Simulation summary

Zn3Ga5 (R-3m) was studied in HSE06, where its volume equals 17.4 Å³/atom.

Bi substituting for Sn in SnGeN2 (Ima2) (1 in 8) was studied in LDA, where its calculated gap between filled and empty levels equals 0.000 eV.

A neutral native Ti interstitial in TiPt4Se5Te5 (P3m1) (cell size N_atoms = 45) was studied in rVV10, where its density of states within about 0.4 eV of the Fermi level equals 0.495 states/eV per atom, its spin polarisation near the Fermi level equals 8.46 %, its net spin moment of the cell equals 1.499 μB and its largest spin moment on one atom equals 0.439 μB.

The (11-20) surface of LaNiSb (P63/mmc) (6.5 Å film) was studied in r2SCAN+rVV10, where its surface energy equals 1.38 J/m2.

FeRhCu2 (100) (I-4m2) (thickness t = 3.7 Å) was studied in HSEsol (remark: doubtful), where its spin polarisation near the Fermi level equals -3.56 %.

Within Stillinger-Weber (force field), Cd2SeS (Pmc21) is found to have a volume of 26.2 Å³/atom.

Within r2SCAN, a Ga substitutional on In in InAl2C (P63/mmc) (1 in every 8 substituted) is found to have a substitution energy of -0.07 eV.

Within PBEsol, a Si substitutional on Ga in InGaAl2P4 (Pmm2) (1 in every 4 substituted) is found to have a calculated widest gap near the Fermi level of 1.302 eV and a calculated gap between filled and empty levels of 0.000 eV.

Tb2Ni2Sn (100) (P4/mbm) (thickness t = 3.6 Å) was studied in r2SCAN, where its surface energy equals 1.23 J/m2.

A P substitutional on N in Fe3PtN (R-3m) (1 in every 7 substituted) was studied in PBEsol+DMFT, where its largest lasting moment of a d shell in the paramagnet equals 2.175 μB and its largest instantaneous moment of a d shell equals 2.581 μB.

A neutral missing Se atom (site 1 of 6) in PdZrMoSe6 (Cm) (pure-element reservoirs, 27-atom supercell) was studied in PET-MAD-S 1.6 (machine-learned potential) (remark: doubtful: it includes the strain energy of another functional's geometry), where its formation energy equals 0.87 eV.

LaRhGa (P-62m) was studied in PBEsol, where its formation energy equals -0.79 eV/atom.

The (100) surface of Rb3Cd2Cl7 (I4/mmm) (7.8 Å film) was studied in PBEsol, where its calculated band gap equals 2.66 eV.

The (11-20) surface of Co5NiCu (R3m) (3.7 Å film) was studied in PBEsol, where its density of states within about 0.2 eV of the Fermi level equals 1.291 states/eV per atom, its spin polarisation near the Fermi level equals -76.65 % and its largest spin moment on one atom equals 1.919 μB.

Pb2Sn4S3Se3 (P3m1) was studied in HSE06, where its calculated gap between filled and empty levels equals 0.091 eV.

cubic CoO (Fm-3m) was studied in PBEsol, where its lattice constant a equals 4.159 Å, its density equals 6.917 g/cm³, its mean distance to the nearest neighbour equals 2.080 Å and its mean distance from Co to its 6 nearest neighbours equals 2.080 Å. Experimentally, it has a = 4.25 Å (rock salt) and a density of 6.45 g/cm³ (halite, calculated from molar volume).

A film with its surfaces parallel to the (010) planes of OsTe2 (≈13 Å thick, Te → Se substitution at the outermost Te sites) was studied in r2SCAN, where its ionization potential equals 5.08 eV.

Within HSE06, wurtzite CdO (11-20) (thickness t = 14.5 Å) is found to have a calculated smallest direct gap of 1.476 eV. Experimentally, CdO (Fm-3m) has a smallest direct gap of 2.26 eV (polycrystal, optical, degenerate n-type, annealed at 900 C, Burstein-shifted, photocurrent spectroscopy).

Within MS0, a neutral native P interstitial in InAl3P2As2 (Pm) (pure-element reservoirs, 32-atom supercell) (remark: doubtful: it includes the strain energy of another functional's geometry) is found to have a formation energy of 2.87 eV.

Within OFR2, K substituting for Sr (site 3 of 3) in Sr3CaFe4O12 (Amm2) (1 in 6) is found to have a density of states within about 0.4 eV of the Fermi level of 0.253 states/eV per atom, a spin polarisation near the Fermi level of -31.00 % and a largest spin moment on one atom of 2.603 μB.

Within r2SCAN, a Ca substitutional on Zr in rock-salt ZrC (1 in every 16 substituted) is found to have a density of states within about 0.4 eV of the Fermi level of 0.237 states/eV per atom.

The (100) surface of BaAg3In (I4mm) (10.0 Å film) was studied in PBEsol, where its work function equals 3.44 eV.

Mg substituting for Bi in a sheet of BiSb3S3Te3 (1 in 4) was studied in HSE06 (remark: doubtful), where its work function equals 5.54 eV.

Within LDA, Ge3SiC4 (Cm) (remark: doubtful: it includes the strain energy of another functional's geometry) is found to have a formation energy of 0.67 eV/atom.